Relaxed structures from a DFT study of C on In's site at the In core of the 90° Shockley partial in InP (F-43m)

They can include metastable forms and reference structures, such as a clean host or a free molecule. Learned potentials proposed many of the starting structures, and made any amorphous part.

The defect in the dipole's cell (CIn287P288, charge +1), relaxed in r2SCAN:
576
Lattice="20.4103 -20.5032 0.021 22.9027 20.5032 -0.0398 0 0 16.707" pbc="T T T"
P 11.42 -10.656 0.016
P 28.303 -7.264 0.002
In 30.705 -6.438 0.028
P 30.783 -3.871 0.01
P 37.693 -3.931 0
In 3.965 -2.977 0.003
In 1.119 0.436 -0.001
P 36.88 2.942 -0.008
P 22.067 2.995 -0.007
In 17.324 3.736 0.048
In 24.488 3.871 -0.013
P 17.386 6.312 0.023
P 24.599 6.426 -0.002
P 31.885 6.366 0.038
In 19.784 7.222 0.002
In 27.021 7.273 0.001
In 34.308 7.261 -0.01
P 12.658 9.769 -0.004
P 19.818 9.785 0.01
P 27.056 9.836 -0.006
In 15.046 10.62 0.039
In 22.215 10.674 -0.007
In 29.476 10.698 0.003
P 22.174 13.237 -0.014
P 29.45 13.264 -0.021
In 17.392 14.024 -0.001
In 24.58 14.101 -0.023
In 19.639 17.497 -0.032
P 3.549 -0.437 0.065
In 8.362 0.436 0.057
In 31.868 3.786 0.113
P 15.008 13.167 0.093
P 14.921 2.662 0.247
In 33.185 -3.089 0.29
P 33.933 -0.616 0.902
C 14.535 1.088 0.988
In 12.272 0.71 1.471
P 36.006 -0.627 1.743
P 15.609 -0.027 1.808
P 12.688 -3.713 1.904
In 12.664 -6.306 2.012
In 15.127 -2.796 1.957
P 30.049 -0.5 2.006
P 22.926 -0.42 2.043
In 18.173 0.538 1.995
In 25.374 0.451 1.988
In 40.854 0.456 2.037
P 11.407 3.061 2.03
In 6.755 3.903 2.047
In 9.059 7.291 2.045
In 23.227 17.518 2.046
P 22.85 20.065 2.043
P 17.627 -17.498 2.087
In 20.038 -16.636 2.092
P 19.911 -14.08 2.088
P 27.083 -14.056 2.075
In 15.031 -13.252 2.093
In 22.319 -13.232 2.09
P 15.036 -10.668 2.084
P 22.286 -10.675 2.082
P 29.449 -10.675 2.085
In 31.863 -9.91 2.095
In 10.213 -9.757 2.108
In 17.458 -9.792 2.084
In 24.686 -9.817 2.089
P 31.849 -7.371 2.097
P 24.722 -7.262 2.081
P 10.223 -7.166 2.091
P 17.511 -7.215 2.075
In 19.947 -6.39 2.078
In 27.122 -6.42 2.086
P 27.227 -3.862 2.073
P 5.233 -3.804 2.101
P 20.098 -3.83 2.078
In 36.515 -3.14 2.103
In 22.525 -2.962 2.07
In 29.625 -3.042 2.095
In 7.656 -2.905 2.123
In 4.817 0.437 2.114
P 4.397 2.981 2.073
P 18.541 3.044 2.143
P 25.706 2.997 2.063
In 35.546 3.728 2.079
In 28.163 3.827 2.074
In 20.944 3.888 2.092
P 35.509 6.328 2.066
P 21.006 6.434 2.095
P 28.243 6.396 2.082
P 13.862 6.479 2.095
In 30.677 7.245 2.13
In 16.273 7.258 2.104
In 23.41 7.297 2.086
P 16.251 9.799 2.121
P 30.705 9.828 2.092
P 23.437 9.852 2.084
In 18.64 10.661 2.097
In 25.85 10.709 2.08
P 18.587 13.213 2.096
P 25.816 13.27 2.069
In 20.972 14.089 2.076
In 28.232 14.138 2.07
P 20.839 16.646 2.057
In 34.228 -6.542 2.227
P 7.291 -0.361 2.223
In 13.739 3.974 2.205
P 33.035 2.887 2.25
P 34.167 -4.003 2.411
In 32.352 0.418 2.65
P 12.35 -0.422 3.821
In 28.827 0.427 4.038
In 37.088 0.433 3.992
P 13.858 -7.157 4.134
In 16.286 -6.273 4.12
P 16.372 -3.661 4.078
In 11.615 -2.9 4.082
In 18.88 -2.934 4.135
P 19.243 -0.391 4.129
P 26.439 -0.437 4.122
P 39.57 -0.431 4.055
In 1.15 0.443 4.144
In 21.721 0.449 4.127
P 36.852 2.977 4.148
In 39.291 3.849 4.128
P 10.26 6.484 4.131
P 24.443 16.66 4.139
In 19.64 17.532 4.133
P 21.231 -17.51 4.179
In 23.63 -16.653 4.185
P 16.277 -14.093 4.174
P 23.508 -14.099 4.179
In 18.696 -13.228 4.173
In 25.9 -13.244 4.181
P 11.423 -10.666 4.187
P 18.674 -10.664 4.163
P 25.856 -10.694 4.177
In 28.252 -9.868 4.178
In 13.837 -9.751 4.162
In 21.092 -9.82 4.17
P 21.14 -7.261 4.161
P 28.251 -7.328 4.177
In 30.666 -6.6 4.193
In 23.548 -6.398 4.167
In 9.027 -6.238 4.188
P 30.644 -4.075 4.168
P 37.706 -3.901 4.205
P 23.687 -3.842 4.157
P 9.054 -3.627 4.193
In 3.944 -2.979 4.179
In 26.093 -2.985 4.159
P 3.563 -0.434 4.161
P 29.357 2.948 4.184
P 14.938 3.035 4.227
P 22.089 2.993 4.175
P 7.876 3.109 4.16
In 10.256 3.949 4.157
In 17.341 3.877 4.221
In 24.51 3.862 4.159
P 17.418 6.422 4.21
P 24.614 6.425 4.166
P 31.881 6.358 4.241
In 34.312 7.246 4.16
In 12.656 7.285 4.197
In 19.819 7.269 4.191
In 27.035 7.286 4.167
P 12.649 9.821 4.184
P 19.833 9.821 4.186
P 27.079 9.855 4.164
In 15.058 10.612 4.22
In 22.229 10.691 4.176
In 29.501 10.737 4.172
P 22.179 13.247 4.165
P 29.507 13.32 4.154
In 17.397 14.046 4.191
In 24.581 14.105 4.156
In 14.643 0.503 4.312
In 31.851 3.777 4.332
P 15.03 13.15 4.268
In 8.357 0.592 4.372
In 32.928 -3.125 4.491
P 32.251 -0.635 5.129
In 10.855 0.597 5.633
P 30.171 -0.637 5.95
P 36.126 -0.498 6.138
In 40.827 0.442 6.145
P 15.053 -10.64 6.245
In 17.47 -9.771 6.235
P 17.506 -7.197 6.199
In 19.943 -6.381 6.235
P 20.084 -3.822 6.214
In 29.589 -3.135 6.244
In 22.516 -2.964 6.237
P 22.907 -0.422 6.215
In 25.329 0.464 6.225
P 11.447 3.036 6.197
In 28.129 3.856 6.246
In 9.068 7.281 6.238
P 25.803 13.25 6.242
In 28.217 14.11 6.238
P 20.838 16.665 6.226
In 23.226 17.534 6.225
P 22.862 20.085 6.189
P 17.603 -17.508 6.259
In 20.02 -16.648 6.265
P 19.902 -14.089 6.265
P 27.085 -14.061 6.283
In 15.073 -13.21 6.263
In 22.312 -13.242 6.269
P 22.278 -10.683 6.262
P 29.454 -10.679 6.27
In 31.86 -9.885 6.305
In 10.216 -9.765 6.276
In 24.678 -9.825 6.263
P 24.709 -7.271 6.26
P 31.851 -7.345 6.307
P 10.229 -7.176 6.271
In 27.112 -6.448 6.269
In 12.665 -6.294 6.251
P 27.192 -3.895 6.261
P 5.2 -3.839 6.259
P 12.735 -3.703 6.253
In 36.508 -3.046 6.277
In 7.608 -2.92 6.264
In 15.238 -2.906 6.267
P 7.006 -0.427 6.31
In 4.633 0.434 6.294
In 18.147 0.454 6.289
P 4.381 2.99 6.263
P 18.501 2.995 6.292
P 25.687 3.006 6.258
In 6.751 3.894 6.276
In 13.816 3.906 6.335
In 20.909 3.857 6.263
In 35.639 3.85 6.278
P 13.84 6.446 6.278
P 21.009 6.414 6.273
P 28.231 6.417 6.263
P 35.558 6.412 6.251
In 16.239 7.271 6.302
In 23.414 7.279 6.258
In 30.663 7.269 6.305
P 16.247 9.813 6.313
P 23.437 9.837 6.26
P 30.7 9.844 6.267
In 18.642 10.663 6.276
In 25.849 10.691 6.253
P 18.597 13.212 6.271
In 20.977 14.106 6.25
In 34.241 -6.531 6.373
P 15.696 -0.374 6.412
P 33.22 2.943 6.432
P 34.193 -3.987 6.487
In 33.844 0.465 6.823
P 10.581 -0.441 8
P 26.62 -0.425 8.244
In 29.115 0.436 8.187
In 37.365 0.408 8.172
P 18.664 -10.648 8.333
In 13.839 -9.795 8.342
In 21.085 -9.808 8.344
P 13.892 -7.225 8.31
P 21.127 -7.246 8.332
In 16.332 -6.39 8.323
In 23.54 -6.389 8.343
P 16.482 -3.838 8.3
P 23.683 -3.826 8.33
In 18.927 -2.98 8.327
In 26.094 -2.955 8.336
In 11.267 -2.911 8.255
P 19.376 -0.448 8.315
P 39.756 -0.443 8.282
In 21.776 0.448 8.317
P 36.881 2.942 8.346
P 7.936 2.982 8.335
P 29.387 2.977 8.314
In 10.293 3.894 8.296
In 24.493 3.872 8.347
In 39.295 3.862 8.323
P 10.259 6.439 8.316
In 34.305 7.254 8.344
P 27.053 9.832 8.349
In 22.242 10.704 8.349
P 22.185 13.261 8.34
P 29.438 13.251 8.335
In 24.589 14.113 8.332
P 24.455 16.669 8.313
In 19.642 17.503 8.323
P 21.217 -17.509 8.358
In 23.614 -16.648 8.367
P 16.28 -14.08 8.356
P 23.512 -14.089 8.36
In 18.697 -13.214 8.35
In 25.897 -13.198 8.359
P 11.415 -10.665 8.37
P 25.876 -10.649 8.355
In 28.282 -9.82 8.357
P 28.306 -7.266 8.36
In 8.948 -6.368 8.364
In 30.711 -6.45 8.392
P 30.786 -3.88 8.369
P 37.696 -3.922 8.355
P 8.85 -3.813 8.36
In 3.963 -2.973 8.357
P 3.543 -0.433 8.417
In 1.115 0.439 8.355
In 8.196 0.409 8.387
P 22.076 2.996 8.356
P 15.022 3.117 8.404
In 17.395 3.918 8.387
P 24.602 6.427 8.354
P 31.881 6.362 8.391
P 17.451 6.456 8.379
In 12.654 7.258 8.374
In 19.842 7.296 8.363
In 27.023 7.271 8.356
P 12.653 9.794 8.364
P 19.846 9.844 8.365
In 15.046 10.635 8.404
In 29.472 10.688 8.359
In 17.395 14.034 8.356
In 14.546 0.608 8.536
In 31.864 3.782 8.466
P 15.009 13.181 8.451
In 33.187 -3.093 8.646
P 33.933 -0.619 9.256
In 12.058 0.586 9.793
P 36.006 -0.627 10.098
P 12.755 -3.725 10.259
In 25.386 0.45 10.341
P 17.628 -17.497 10.443
In 20.036 -16.631 10.45
P 19.907 -14.073 10.441
P 27.089 -14.063 10.432
In 15.028 -13.259 10.446
In 22.316 -13.228 10.445
P 15.034 -10.679 10.437
P 22.279 -10.669 10.435
P 29.454 -10.683 10.443
In 17.46 -9.812 10.435
In 24.68 -9.812 10.441
P 24.712 -7.256 10.433
P 10.23 -7.177 10.447
P 17.512 -7.246 10.43
In 19.94 -6.398 10.429
In 27.115 -6.418 10.438
In 12.67 -6.302 10.368
P 27.219 -3.859 10.425
P 20.097 -3.839 10.425
In 22.52 -2.962 10.421
In 29.619 -3.043 10.447
In 15.284 -2.937 10.377
P 15.924 -0.456 10.406
P 30.041 -0.5 10.356
P 22.947 -0.422 10.401
In 18.29 0.422 10.435
In 40.861 0.457 10.397
P 4.393 2.98 10.427
P 11.433 3.025 10.378
P 25.703 2.997 10.425
In 35.544 3.724 10.432
In 28.16 3.827 10.43
In 6.756 3.893 10.399
P 35.506 6.322 10.419
P 21.007 6.414 10.45
P 28.241 6.395 10.439
In 9.07 7.281 10.398
In 23.407 7.286 10.444
P 23.437 9.845 10.44
P 30.703 9.823 10.448
In 25.847 10.703 10.436
P 25.81 13.264 10.425
In 20.973 14.094 10.433
In 28.226 14.129 10.427
P 20.84 16.65 10.412
In 23.227 17.521 10.402
P 22.861 20.07 10.408
In 31.872 -9.929 10.484
In 10.212 -9.763 10.464
P 31.853 -7.386 10.466
P 5.22 -3.813 10.455
In 36.515 -3.141 10.46
In 7.643 -2.921 10.486
In 4.79 0.435 10.485
P 18.509 2.981 10.466
In 13.792 3.93 10.477
In 20.901 3.858 10.45
P 13.85 6.461 10.473
In 30.675 7.241 10.486
In 16.25 7.265 10.469
P 16.248 9.808 10.484
In 18.638 10.668 10.456
P 18.588 13.219 10.453
In 34.228 -6.546 10.589
P 7.245 -0.381 10.601
P 33.032 2.884 10.603
P 34.168 -4.006 10.769
In 32.346 0.415 11
P 12.367 -0.443 12.154
In 37.088 0.432 12.347
In 11.643 -2.891 12.419
P 39.569 -0.433 12.41
In 28.825 0.427 12.393
P 21.232 -17.509 12.536
In 23.633 -16.655 12.543
P 16.275 -14.093 12.53
P 23.506 -14.1 12.533
In 18.693 -13.226 12.532
In 25.899 -13.246 12.531
P 11.42 -10.675 12.543
P 18.667 -10.662 12.529
P 25.851 -10.695 12.528
In 28.247 -9.869 12.529
In 13.832 -9.762 12.516
In 21.085 -9.817 12.526
P 21.13 -7.257 12.52
P 28.246 -7.328 12.528
P 13.86 -7.179 12.488
In 30.661 -6.598 12.549
In 16.306 -6.35 12.515
In 23.538 -6.395 12.521
In 9.028 -6.238 12.537
P 30.64 -4.074 12.521
P 16.429 -3.795 12.513
P 23.678 -3.838 12.514
P 9.065 -3.633 12.538
In 3.94 -2.982 12.534
In 18.891 -2.961 12.503
In 26.085 -2.982 12.513
P 26.437 -0.435 12.484
In 14.794 0.312 12.539
In 1.161 0.442 12.516
In 21.785 0.438 12.52
P 14.939 2.913 12.533
P 29.356 2.947 12.539
P 22.072 2.99 12.537
P 36.851 2.976 12.502
P 7.879 3.084 12.506
In 17.307 3.828 12.548
In 39.291 3.849 12.484
In 10.257 3.94 12.455
In 24.493 3.86 12.517
P 24.609 6.422 12.527
P 10.263 6.473 12.492
In 34.309 7.24 12.515
In 19.803 7.251 12.535
In 27.031 7.283 12.524
P 19.827 9.806 12.538
P 27.076 9.852 12.521
In 22.222 10.682 12.528
In 29.499 10.734 12.527
P 22.175 13.239 12.52
P 29.507 13.316 12.508
In 17.393 14.038 12.549
In 24.577 14.1 12.511
P 24.44 16.657 12.494
In 19.638 17.529 12.489
P 37.704 -3.908 12.562
P 3.578 -0.433 12.552
P 19.364 -0.436 12.561
P 17.41 6.383 12.55
P 31.879 6.354 12.597
In 12.683 7.205 12.596
P 12.657 9.76 12.569
In 15.051 10.594 12.585
P 15.028 13.136 12.63
In 8.377 0.565 12.729
In 31.85 3.774 12.686
In 32.925 -3.126 12.845
P 32.249 -0.635 13.481
In 10.89 0.561 13.936
P 30.171 -0.634 14.304
P 36.123 -0.5 14.491
In 40.824 0.44 14.5
P 11.369 3.01 14.546
P 22.857 20.078 14.547
P 17.604 -17.509 14.615
In 20.021 -16.649 14.621
P 19.9 -14.089 14.621
P 27.083 -14.067 14.634
In 15.072 -13.209 14.619
In 22.31 -13.242 14.621
P 22.274 -10.683 14.616
P 29.45 -10.677 14.62
P 15.052 -10.641 14.603
In 10.218 -9.759 14.628
In 17.472 -9.778 14.617
In 24.673 -9.824 14.613
P 24.704 -7.271 14.611
P 10.237 -7.171 14.619
P 17.513 -7.209 14.611
In 19.946 -6.383 14.608
In 27.107 -6.448 14.619
In 12.674 -6.279 14.593
P 27.188 -3.894 14.613
P 5.204 -3.836 14.611
P 20.089 -3.827 14.599
P 12.767 -3.701 14.591
In 29.583 -3.129 14.594
In 22.517 -2.968 14.605
In 36.506 -3.049 14.631
In 7.614 -2.92 14.602
In 15.265 -2.785 14.591
P 22.936 -0.429 14.615
In 18.009 0.366 14.593
In 25.347 0.463 14.601
P 18.451 2.924 14.632
P 4.394 2.983 14.617
P 25.688 3.006 14.61
In 20.853 3.831 14.619
In 6.764 3.888 14.617
In 28.128 3.858 14.6
In 35.639 3.851 14.632
P 20.986 6.39 14.621
P 28.232 6.418 14.618
P 35.558 6.412 14.606
In 16.223 7.197 14.648
In 9.06 7.283 14.581
In 23.392 7.266 14.614
P 23.427 9.826 14.613
P 30.702 9.846 14.621
In 18.626 10.629 14.629
In 25.84 10.686 14.608
P 18.589 13.184 14.626
P 25.803 13.247 14.596
In 20.967 14.09 14.605
In 28.218 14.111 14.589
P 20.833 16.651 14.58
In 23.222 17.526 14.58
In 31.859 -9.89 14.655
P 31.848 -7.35 14.659
In 34.237 -6.534 14.727
P 7.081 -0.417 14.727
In 4.689 0.428 14.677
In 13.777 3.644 14.662
P 13.865 6.244 14.674
In 30.664 7.271 14.66
P 16.236 9.75 14.669
P 34.19 -3.989 14.841
P 15.555 -0.28 14.841
P 33.22 2.943 14.785
In 33.843 0.466 15.174
P 10.829 -0.364 16.384
In 29.124 0.437 16.547
In 37.362 0.408 16.523
In 11.286 -2.89 16.56
P 26.634 -0.428 16.614
P 39.749 -0.449 16.633
In 10.274 3.93 16.642
P 21.224 -17.512 16.71
In 23.622 -16.651 16.717
P 16.28 -14.08 16.711
P 23.511 -14.093 16.71
In 18.698 -13.218 16.711
In 25.893 -13.198 16.705
P 18.67 -10.653 16.705
P 25.873 -10.65 16.703
In 13.845 -9.781 16.696
In 21.089 -9.811 16.704
In 28.275 -9.818 16.705
P 21.136 -7.25 16.697
P 13.894 -7.205 16.663
In 23.547 -6.393 16.702
In 8.962 -6.346 16.704
In 16.317 -6.318 16.701
P 8.868 -3.783 16.701
P 23.692 -3.832 16.693
P 16.452 -3.739 16.68
In 18.922 -2.955 16.698
In 26.1 -2.957 16.694
P 19.313 -0.421 16.66
In 21.732 0.448 16.677
P 7.94 2.989 16.695
P 29.391 2.978 16.666
In 39.294 3.863 16.677
P 10.254 6.462 16.667
In 12.664 7.229 16.685
P 24.455 16.661 16.667
